Zr3ZnIn2 [No. 123], (1 1 0) surface, 6.5 Å film | r2SCAN | electron work function 3.80 eV
RuCo2Al [No. 225], (1 1 0) surface, 8.2 Å film | LDA | electron work function 5.18 eV
BaCu2P4 [No. 70], (0 1 0) surface, 7.5 Å film | PBEsol | electron work function 3.60 eV
ordered InP0.8As0.2 [No. 82], (1 0 0) surface, 4.7 Å film | PBEsol (remark: doubtful) | electron work function 4.42 eV
Mg2Sc3Pd4, (0001) film, about 9 Å thick (on the ordered crystal's own axes), with Zr for the outermost Sc | HSE06 | electron work function 2.71 eV
ZnAl [No. 123], (1 1 0) surface, 11.9 Å film | PBEsol | electron work function 4.49 eV
MgSnP, (100) film, about 9 Å thick (on the ordered crystal's own axes), with Cd for the outermost Mg | PBEsol | electron work function 4.03 eV
HgP2 [Cm], (11-20) surface, 10.0 Å film | PBEsol | electron work function 4.62 eV
Mn2FeGa [Fm-3m], (110) surface, 8.2 Å film | rVV10 | electron work function 4.88 eV
ScAuZnAl, (110) film, about 9 Å thick, with Li for the outermost Zn | HISS+SOC | electron work function 3.29 eV
CoAg [No. 164], (10-10) surface, 4.7 Å film | HSE06 | electron work function 4.37 eV
Y2Pt6Al, (001) film, about 12 Å thick (on the ordered crystal's own axes), with Pd for the outermost Pt | HSE06 | electron work function 4.18 eV
MoSeTe [No. 186], sheet, 4 layers | vdW-DF3-opt1 (remark: doubtful) | electron work function 5.66 eV
TaMoO4 [No. 65], (1 0 0) surface, 10.4 Å film | PBEsol | electron work function 4.18 eV
Sc3SiN [No. 127], (1 0 0) surface, 9.1 Å film | PBEsol | electron work function 2.44 eV
Ru2NiCu5 [P3m1], (11-20) surface, 6.4 Å film | vdW-DF2 | electron work function 4.65 eV